According to r²SCAN+rVV10 on rev-vdW-DF2 geometries, an ordered monolayer of the thiol C7H8S (R-SH → RS* + ½ H2, R = benzyl) on pristine Rh(111) (packing density 3.22 molecules/nm², 1 per supercell) (remark: this kind of calculation missed its lab check; such changes were mostly too negative) has a change in work function on coating of -1.34 eV.